Calculated properties

the dissociation of adsorbed Ti(NH3)Br3 into adsorbed Ti(NH3)Br2 and Br on the N/Ti-terminated TiN(100) surface was studied in harmonic transition-state theory on r2SCAN+rVV10//rev-vdW-DF2 (remark: the same calculation in rev-vdW-DF2 missed its lab check on barriers), where its log10 of the forward rate constant in s⁻¹ (200 °C) equals 4.1, its log10 of the forward rate constant in s⁻¹ (300 °C) equals 5.8, its log10 of the forward rate constant in s⁻¹ (400 °C) equals 6.9 and its log10 of the backward rate constant in s⁻¹ (300 °C, per site at unit coverages) equals 11.3.

the reaction Si(CH3)(N(C(CH3)(NCH3))(CH3))* → Me-amd* + SiCH3* on Cu(111) (Me-amd: N,N'-dimethylacetamidinate) was studied in harmonic transition-state theory on r2SCAN+rVV10//rev-vdW-DF2 (remark: the same calculation in rev-vdW-DF2 missed its lab check on barriers), where its log10 of the forward rate constant in s⁻¹ (200 °C) equals 8.2, its log10 of the forward rate constant in s⁻¹ (300 °C) equals 8.9, its log10 of the forward rate constant in s⁻¹ (400 °C) equals 9.4 and its log10 of the backward rate constant in s⁻¹ (300 °C, per site at unit coverages) equals 9.4.

Within harmonic transition-state theory on RPBE//rev-vdW-DF2, the reaction Mo(C6H6)(CO)3* + O* → Mo(cyclo[CCHCHCHCHCH])(CO)3* + OH* on Mo(110) is found to have a log10 of the forward rate constant in s⁻¹ (200 °C, per site at unit coverages) of -11.8, a log10 of the forward rate constant in s⁻¹ (300 °C, per site at unit coverages) of -7.2, a log10 of the forward rate constant in s⁻¹ (400 °C, per site at unit coverages) of -3.9 and a log10 of the backward rate constant in s⁻¹ (300 °C, per site at unit coverages) of 0.2.

Within harmonic transition-state theory on rev-vdW-DF2, decomposition of adsorbed CCCCC to adsorbed CCCC and adsorbed atomic carbon on the Rh(111) surface (remark: this method missed its lab check on barriers) is found to have a log10 of the forward rate constant in s⁻¹ (200 °C) of 0.9, a log10 of the forward rate constant in s⁻¹ (300 °C) of 2.9, a log10 of the forward rate constant in s⁻¹ (400 °C) of 4.4 and a log10 of the backward rate constant in s⁻¹ (300 °C, per site at unit coverages) of 1.2.